Simulation summary

r2SCAN meta-GGA predicts that Y2CrO6 in I-42m has a compression modulus of 133 GPa. r2SCAN meta-GGA predicts that CdMgSe$_{2}$ in Pna2$_{1}$ has a compression modulus of 50 GPa. r2SCAN+U gives Li$_{4}$O$_{12}$Ti$_{5}$ in C2/c a compression modulus of 117 GPa. r2SCAN+U predicts that schafarzikite-type NiO$_{4}$Sb$_{2}$ has a compression modulus of 65 GPa. r2SCAN meta-GGA gives Sc4Zn3Ga in R-3m a compression modulus of 84 GPa. GGA-PBEsol gives Ge$_{2}$Pr$_{3}$Ru in Pnma a compression modulus of 71 GPa. r2SCAN meta-GGA predicts that CdO$_{6}$Sb$_{2}$ in P$\bar{3}$1m has a compression modulus of 128 GPa. r2SCAN+U predicts that Mn$_{2}$O$_{9}$P$_{2}$Sr in C2 has a compression modulus of 71 GPa.